Al4 Co1 Ni3 [Im-3m, cubic] / DFT-PBE (remark: doubtful: it includes the strain energy of another functional's geometry) / alloy formation enthalpy from the Pm-3m parent compounds CoAl and NiAl: 13.63 meV per atom